Within PET-OMat-S (machine-learned potential), Co3IrAl4 (space group Pmmm) is found to have a formation energy of -0.7 eV atom⁻¹.
Within r2SCAN+D3(BJ)-ATM+SOC, YAuSi (11$\bar{2}$0) (space group P6$_{3}$mc, #186) (d$_{slab}$ = 10.6 Å) is found to have an electron work function of 4.1 eV.
Within r2SCAN+rVV10, Ba$_{2}$SnBi$_{2}$ (space group Cmc2$_{1}$, #36) is found to have a mean atomic volume of 40 A^3/atom.
Within r²SCAN, Mg$_{2}$Ir$_{3}$Zn$_{3}$ (010) (space group Amm2, #38) (d$_{slab}$ = 11.8 Å) is found to have a nearest-neighbor distance averaged over all atoms of 2.564 Å, a separation of the film's two opposite outermost atomic planes of 9.804 Å and a smallest interatomic separation of 2.503 Å.
MgAl$_{2}$B$_{6}$ (space group P6/mmm, #191) was studied in GGA-PBEsol, where its density of states N(E) averaged over approximately E$_{F}$ ± 0.2 eV equals 0.092 states/eV per atom.
Within GGA-PBEsol, IrIn$_{2}$O$_{6}$ (100) (space group Pnnm, #58) (d$_{slab}$ = 10.0 Å) is found to have an electron work function of 6.3 eV.
Neutral platinum on the silicon site in Pt$_{5}$PbSi (space group P4/mmm, #123) (28-atom supercell, elemental reference states) was studied in r2SCAN+rVV10, where its formation energy E$_{f}$ equals 4.2 eV.
A substitutional titanium impurity at the iridium site in NaBaIrH$_{6}$ (space group F$\bar{4}$3m, #216) (sublattice concentration 1/4) was studied in HSE, where its M$_{tot}$ per cell equals 1 Bohr magnetons and its largest single-site spin moment (m$_{max}$) equals 0.550 Bohr magnetons.
Within r²SCAN, TiRh$_{5}$Zn$_{2}$ (100) (space group I4/mmm, #139) (d$_{slab}$ = 9.8 Å) is found to have an electron work function of 4.8 eV.
Ag$_{3}$SF$_{2}$ (010) (space group Immm, #71) (d$_{slab}$ = 9.8 Å) was studied in r²SCAN, where its nearest-neighbor distance averaged over all atoms equals 2.388 Å, its separation of the film's two opposite outermost atomic planes equals 7.900 Å and its smallest interatomic separation equals 2.273 Å.
Within r²SCAN, Si$_{2}$GeSn (010) (space group Fmm2, #42) (14.5 Å layer with hydrogen surface passivation) is found to have a CBM depth below vacuum of 3.8 eV.
Within HSEsol, NbSn$_{2}$ (100) (space group I4/mmm, #139) (d$_{slab}$ = 7.3 Å) (remark: doubtful: it includes the strain energy of another functional's geometry) is found to have a surface energy γ of 1.6 J/m2.
Within GGA-PBEsol, a thin (100)-oriented layer of YNiSiN (ca. 7 Å thick, in the ordered crystal's own setting, outermost Ni sites occupied by Cu) is found to have a density of states N(E) averaged over approximately E$_{F}$ ± 0.2 eV of 0.476 states/eV per atom, a spin polarisation of the electronic states near the Fermi level of -0.17 % and a largest single-site spin moment (m$_{max}$) of 0.038 Bohr magnetons.
Ta$_{3}$S$_{5}$ (space group P1, #1) was studied in r²SCAN, where its theoretical energy gap between occupied and unoccupied states equals 0.000 eV.
Within GGA-PBEsol, Na$_{2}$Li$_{2}$HfO$_{4}$ (space group C2/m, #12) is found to have an arithmetic mean of the Voigt and Reuss shear moduli of 45.34 GPa, an E$_{Hill}$ of 112.9 GPa, a VRH Poisson's ratio of 0.245, a polycrystalline longitudinal elastic wave velocity v$_{l}$ of 5.343 km/s and a shear sound speed (polycrystalline) of 3.106 km/s.
Within HSE, Mg$_{2}$Zn$_{3}$Se$_{2}$Te$_{3}$ (space group R3m, #160) is found to have a mean atomic volume of 28 A^3/atom.
A neutral platinum-site vacancy in Rh$_{6}$PtGa (space group C2/m, #12) (32-atom supercell, elemental reference states) was studied in vdW-DF2 (remark: doubtful: it includes the strain energy of another functional's geometry), where its formation energy E$_{f}$ equals -0.3 eV.
RbHgF$_{2}$Br (space group P2$_{1}$/m, #11) was studied in PET-MAD-S 1.6 (machine-learned potential) (remark: without LO-TO splitting), where its highest-frequency Γ mode without LO–TO splitting equals 404 cm⁻¹.
A neutral nitrogen-site vacancy (next to 4 In and 2 Sc) in Sc$_{2}$In$_{3}$GaN$_{6}$ (space group C2/m, #12) (calculated in a cell of 36 atoms) was studied in HSE, where its theoretical largest energy gap near the Fermi level equals 0.886 eV and its theoretical energy gap between occupied and unoccupied states equals 0.000 eV.
Within HSE, a neutral hydrogen interstitial in stannite-type Cu$_{2}$HgGeTe$_{4}$ (calculated in a cell of 32 atoms) is found to have a theoretical energy gap between occupied and unoccupied states of 0.000 eV.
Within r²SCAN, Nb$_{2}$Si (101) (space group I4/mcm, #140) (d$_{slab}$ = 3.9 Å) is found to have a density of states N(E) averaged over approximately E$_{F}$ ± 0.2 eV of 0.814 states/eV per atom.
Rb$_{2}$AcOsO$_{6}$ (110) (space group Fm$\bar{3}$m, #225) (d$_{slab}$ = 9.2 Å) was studied in GGA-PBEsol, where its density of states N(E) averaged over approximately E$_{F}$ ± 0.2 eV equals 0.449 states/eV per atom.
Within r²SCAN, MgTiIrPt (space group I$\bar{4}$m2, #119) is found to have a density of states N(E) averaged over approximately E$_{F}$ ± 0.2 eV of 0.273 states/eV per atom and a mean Fermi speed of 6.678 10⁵ m/s.
EuPtGe (001) (space group P2$_{1}$3, #198) (d$_{slab}$ = 6.5 Å) was studied in HISS, where its net magnetization equals 2.4 μ_B/atom.